First-principles data

RPBE ΔSCF on r²SCAN+rVV10 geometries gives a Ti atom (bonded to 4 Cl, and to N of the surface) of intact adsorbed TiCl4 on bare TiN(100) (coverage 0.86 per nm²) (remark: not checked against measurements; less sure for a transition metal in a compound) a ΔE$_{B}$(Ti 2p3/2) relative to Ti bound to 4 Cl in TiCl$_{4}$(g), with the adsorbate-free work function φ added to the Fermi-referenced E$_{B}$ of -7.14 eV.
RPBE ΔSCF on r²SCAN+rVV10 geometries gives a surface Ti atom (bonded to 8 Si, and to Cl and Ta of the adsorbate; level with the adsorbate-free surface's top heavy atom; one of 2 alike) beside intact adsorbed TaCl5 on bare (001) surface of C54-TiSi$_{2}$ (surface coverage 0.64 nm⁻²) (remark: its lab check passed, but had no case like this; the thin slab distorts; the surface is metastable, as it has a lower form; at best metastable, as a reacted form is lower) a XPS chemical shift of Ti 2p3/2 from the substrate component of 0.56 eV.